HSE06 + spin-orbit coupling predicts that conduction electrons in monoclinic BaCu2SnS4 (C2) has a Seebeck coefficient at 300 K (doping 1e+18 per cm³) of -363 μV/K, a Seebeck coefficient at 300 K (doping 1e+19 per cm³) of -178 μV/K and a Seebeck coefficient at 300 K (doping 1e+20 per cm³) of -51 μV/K. r2SCAN + spin-orbit coupling predicts that free holes in alpha-Ta2C (P-3m1) (remark: The undoped crystal's own electrons and holes change the coefficient by 10 μV/K or more up to 10²¹ per cm³ at 300 K, up to 10²¹ at 600 K and up to 10²¹ at 900 K, and the second set's often at heavier doping and lower temperature too. Those values, of which some even have their sign reversed, hang on the overlap, and on giving electrons and holes the same relaxation time. r2SCAN can close a real gap. HSE06 gives these bands no gap) has a Seebeck coefficient at 300 K (doping 1e+18 per cm³) of -27 μV/K, a Seebeck coefficient at 300 K (doping 1e+19 per cm³) of -27 μV/K, a Seebeck coefficient at 300 K (doping 1e+20 per cm³) of -27 μV/K and a Seebeck coefficient at 300 K (doping 1e+21 per cm³) of -31 μV/K.